DFT results

We ran r2SCAN meta-GGA on the tantalum tungsten carbide Ta₃WC₄ (#47) and found that its E_form is -0.5 eV atom⁻¹.
When Al₃P₂As (#119) is calculated with DFT (PBE), the E_form is -0.6 eV atom⁻¹.